Simulation summary

bcc Fe (Im-3m), (110) surface, 22.0 Å film
functional: LDA
work function: 5.12 eV
measured: work function = 5 eV (single crystal, (110) face)

β-Ga<sub>2</sub>O<sub>3</sub>, (001) facet, 11.3 Å thick film
functional: r2SCAN
electron affinity: 5.30 eV
measured: Ga2O3 (C2/m): electron affinity = 4 eV

SrAg2Ga (R-3m), Ca substituting for Sr, 12.5% Ca
functional: r2SCAN
lattice constant a: 4.571 Å
lattice constant c: 16.02 Å
mean distance from the doped site to its 14 nearest neighbours: 3.504 Å
change in volume per atom: -1.065 %

2H-MoS2 (P63/mmc), In substituting for Mo, under +1% of biaxial strain in the (0001) plane, 1 in 8
functional: PBE+D3(BJ)
lattice constant a: 3.179 Å
lattice constant c: 11.99 Å
mean distance from the doped site to its 6 nearest neighbours: 2.535 Å
change in volume per atom: -0.327 %

GaAl5As6 (Pmm2), P substituting for As (site 2 of 4), 1 in 12
functional: PBEsol
substitution energy: -0.19 eV

ordered Ga<sub>0.6</sub>Al<sub>0.4</sub>As<sub>0.2</sub>Sb<sub>0.8</sub> (Imm2)
functional: SevenNet-0 (machine-learned potential)
shear modulus (Hill average): 18.47 GPa
Young's modulus (Hill average): 49.02 GPa

wurtzite GaN, (10-10) facet, 11.0 Å thick film
functional: HSE06@PBE
theoretical band gap: 2.85 eV
measured: bulk GaN (P63mc): band gap = 3.39 eV (300 K)

hexagonal CdTe, (11-20) facet, 11.7 Å thick film
functional: HSE06@PBE
ionization energy: 5.80 eV
measured: CdTe (phase not stated): ionisation energy = 5.78 eV (p-type, quoted as hole affinity)

CuI (P3m1), free-standing 2D crystal, 3 layers thick
functional: PET-MAD-S 1.6+D3(BJ) (machine-learned potential)
cleavage energy: 0.32 J/m²

NbWMo, (010) film, about 9 Å thick (on the ordered crystal's own axes), with Ta for the outermost Mo
functional: PBEsol
density of states within about 0.2 eV of the Fermi level: 0.859 states/eV per atom

Mg2SnSiN4 (I-4), neutral Si-on-Sn antisite, 32-atom cell, from the pure elements
functional: PBE
formation energy: -2.79 eV

Ga2AsSb (P3m1), (11-20) surface, 8.4 Å film
functional: PBE
theoretical smallest direct gap: 1.089 eV
measured: bulk GaAs0.5Sb0.5 (alloy, F-43m): band gap = 0.81 eV

Ti<sub>2</sub>ZnSn (Pmmm), neutral Zn vacancy, 32-atom simulation cell, with respect to the elemental phases
functional: PBEsol
formation energy: 2.08 eV

Mg<sub>3</sub>SSe<sub>2</sub> (P3m1), (11-20) facet, 8.3 Å thick film
functional: LDA
remark: doubtful: it includes the strain energy of another functional's geometry
surface energy: 0.59 J/m²

InSb, (110) surface slab, approximately 11 Å thick
functional: r2SCAN
theoretical band gap: 0.80 eV

PtPdSi<sub>2</sub> (Pmn2<sub>1</sub>), (100) facet, 5.3 Å thick film
functional: PBEsol
work function: 4.75 eV

SnGe3O8 (C2/m)
functional: r2SCAN
hole mass (harmonic mean over directions): 1.351 m_e

Pt<sub>2</sub>Ni<sub>3</sub> (C2/m), (001) facet, 8.3 Å thick film
functional: PET-OMat-S (machine-learned potential)
surface energy: 2.15 J/m²

Sc<sub>2</sub>TiSiO<sub>7</sub> (Cm)
functional: PBE
remark: doubtful
hole mass (harmonic mean over directions): 5.411 m_e

ordered Hf<sub>0.5</sub>Ti<sub>0.5</sub> (C2/m)
functional: r2SCAN+rVV10
remark: doubtful: it includes the strain energy of another functional's geometry
formation energy: 0.04 eV per atom

ordered Ge<sub>0.5</sub>Si<sub>0.5</sub>O<sub>2</sub> (Cmmm)
functional: PBE
remark: doubtful: it includes the strain energy of another functional's geometry
formation energy: -1.99 eV per atom

orthorhombic tridymite (SiO<sub>2</sub>) (C222<sub>1</sub>), (110) facet, 13.2 Å thick film
functional: PBE
mean distance to the nearest neighbour: 1.603 Å
distance between the film's outermost nuclei: 11.99 Å
shortest distance between two atoms: 1.544 Å

CdInAlO<sub>4</sub> (R3m), (11-20) facet, 5.0 Å thick film
functional: PBE+D3
remark: doubtful: it includes the strain energy of another functional's geometry
surface energy: 1.16 J/m²

InGaAlAs3 (P3m1), (11-20) surface, 4.1 Å film
functional: PBEsol
theoretical smallest direct gap: 1.799 eV

MnS (R-3m)
functional: r2SCAN
largest spin moment on one atom: 4.268 μB
measured: MnS (α, Fm-3m): ordered moment = 5 μB (for Mn, 4.2 K)

Ga<sub>3</sub>PAs<sub>2</sub> (Imm2), (010) facet, 11.8 Å thick film
functional: r2SCAN
ionization energy: 5.25 eV

AgCuSnSe<sub>3</sub> (Cm), (010) facet, 4.1 Å thick film
functional: PBEsol
ionization energy: 5.13 eV

ordered Zn<sub>0.5</sub>Mg<sub>0.5</sub>Se<sub>0.5</sub>Te<sub>0.5</sub> (P3m1), neutral antisite Mg on the Zn sublattice, 36-atom simulation cell, with respect to the elemental phases
functional: SevenNet-l3i5 (machine-learned potential)
formation energy: -1.16 eV

BiTeI (P6<sub>3</sub>mc), free-standing 2D crystal, 4 layers thick
functional: PBE+D3(BJ)
hole mass (harmonic mean over directions): 1.014 m_e

ordered W<sub>0.5</sub>Mo<sub>0.5</sub>Te<sub>2</sub> (Pm)
functional: PBE+D3(BJ)
lattice constant a: 6.294 Å
lattice constant b: 3.487 Å
lattice constant c: 13.40 Å
density: 8.929 g/cm³
mean distance to the nearest neighbour: 2.738 Å
β of the conventional cell: 92.17 °

L11 NiCu
functional: RPBE
remark: doubtful
density of states within about 0.2 eV of the Fermi level: 0.838 states/eV per atom
spin polarisation near the Fermi level: -29.54 %
largest spin moment on one atom: 0.212 μB

TaW<sub>3</sub>Ge<sub>4</sub>Si<sub>4</sub> (Cm)
functional: r2SCAN
theoretical band gap: 0.00 eV